DFT results

With DFT (PBEsol), we obtain for a Re atom occupying a Pd lattice site (site 1 of 2) in TiAl3-type TaPd3 (on 1 of 27 sublattice sites) a DOS near EF (about ±0.4 eV) of 0.461 states/eV per atom.